DFT results

[DFT-PBE] TaSiC2 (P-4m2): min. optical phonon freq. at Γ (imag. as negative) = 191.2 cm-1
[PET-OMat-S (machine-learned potential)] NiPt3Ti4Ge4 (R3m): elastic stiffness constant C44 = 55.01 GPa, ν_VRH = 0.321, vL (polycrystal) = 5.029 km/s, shear sound speed (polycrystalline) = 2.584 km/s, ΘD (elastic) = 333.5 K